G0W0@r²SCAN + r²SCAN relaxation energies gives a substitutional Ti impurity at the La site (Ti_La) in hexagonal lanthana (remark: less sure for a partly filled d or f shell; r2SCAN misplaces the host's 4f levels; a charge may not be stable; an unsure finite-size correction; the host's gap may be too narrow; not converged with the cell's size; not checked against measurements) a transition level above valence band (-2/-4) of 5.26 eV and a transition level above valence band (-4/-5) of 5.36 eV. DD-r²SCAN gives a F–vacancy defect pair (F_i–V_Si) in zinc-blende SiGe (ordered compound, not a random alloy, M_tot(q = +1) = 0 μB, M_tot(q = 0) = 1 μB) (remark: the same atoms are lower as another defect) a transition level above valence band (+1/0) of 0.26 eV and a transition level below conduction band (+1/0) of 0.84 eV. HSE06 gives a substitutional B impurity at the Al site (B_Al) in α-aluminum oxide (remark: a charge may not be stable; the carriers may be the host's own; the host's gap may be too narrow) a transition level above valence band (+3/+2) of 0.22 eV, a transition level below conduction band (+3/+2) of 7.89 eV, a transition level above valence band (+2/+1) of 0.33 eV and a transition level below conduction band (+2/+1) of 7.78 eV. HSE06 predicts that a substitutional Au impurity at the Zn site (Au_Zn) in indium gallium zinc oxide (space group R3m, #160) (remark: spin-orbit coupling matters here, and is left out; less sure for a partly filled d or f shell; the host's gap may be too narrow) has a transition level above valence band (+2/+1) of 0.38 eV, a transition level below conduction band (+2/+1) of 2.66 eV, a transition level above valence band (+1/0) of 1.99 eV, a transition level below conduction band (+1/0) of 1.04 eV, a transition level above valence band (0/-1) of 2.41 eV and a transition level below conduction band (0/-1) of 0.62 eV. rev-vdW-DF2 predicts that S_Ge point defect in unsupported puckered 2D GeS (remark: an unsure charge correction; such values missed their lab check) has a transition level above valence band (+2/+1) of -0.39 eV, a transition level below conduction band (+2/+1) of 2.04 eV and a transition level relative to the vacuum level (+2/+1) of -5.54 eV. dielectric-dependent range-separated hybrid r²SCAN gives substitutional Bi on the B site (Bi_B) in freestanding monolayer h-BN (remark: such values missed their lab check) a transition level above valence band (0/-1) of 6.52 eV and a transition level relative to the vacuum level (0/-1) of -1.33 eV. DD-RSH-CAM predicts that a substitutional P impurity at the O site (P_O) in HZO (space group Cmmm, #65) (4g site, 1 × Hf + 2 × Zr at avg. 2.10 Å) (remark: an unsure finite-size correction; this method missed its lab check) has a transition level above valence band (+5/+3) of 3.91 eV and a transition level below conduction band (+5/+3) of 2.54 eV. DD-r²SCAN predicts that a vacancy–N defect pair (V_In–N_O) in bixbyite indium(III) oxide (space group Ia-3, #206) (ground-state configuration in each charge state) (remark: its two charges lie on unlike sites or axes; not checked against measurements) has a transition level above valence band (+2/0) of 2.67 eV, a pressure coefficient of the transition level's height above the valence band (+2/0) of -3 meV/GPa and a pressure coefficient of the transition level's depth below the conduction band (+2/0) of 39 meV/GPa. r²SCAN with HSE06 band edges predicts that the Ti interstitial (Ti_i) in wurtzite gallium(III) nitride (remark: a lower state may be missing; less sure for a partly filled d or f shell; the host's gap may be too narrow) has a transition level above valence band (+2/+1) of 3.03 eV and a transition level below conduction band (+2/+1) of 0.18 eV. DD-RSH-CAM predicts that substitutional Mn in cubic diamond (carbon) (remark: less sure for a partly filled d or f shell; this method missed its lab check) has a transition level above valence band (+1/0) of 1.83 eV, a transition level below conduction band (+1/0) of 3.73 eV, a transition level above valence band (0/-1) of 3.27 eV and a transition level below conduction band (0/-1) of 2.29 eV. r²SCAN with HSE06 band edges predicts that a substitutional Cu impurity at the Hf site (Cu_Hf) in monoclinic hafnia (remark: less sure for a partly filled d or f shell; the host's gap may be too narrow; this method missed its lab check) has a transition level above valence band (+2/+1) of 0.59 eV, a transition level below conduction band (+2/+1) of 5.10 eV, a transition level above valence band (+1/-1) of 0.78 eV, a transition level below conduction band (+1/-1) of 4.90 eV, a transition level above valence band (-1/-2) of 1.91 eV and a transition level below conduction band (-1/-2) of 3.78 eV. HSE06 gives a H–Ge defect pair (H_i–Ge_Ga) in beta-gallium(III) oxide (ground-state configuration in each charge state) (remark: the pair may not be bound; not checked against measurements) a transition level above valence band (+2/0) of 3.77 eV, a pressure coefficient of the transition level's height above the valence band (+2/0) of 5 meV/GPa and a pressure coefficient of the transition level's depth below the conduction band (+2/0) of 41 meV/GPa.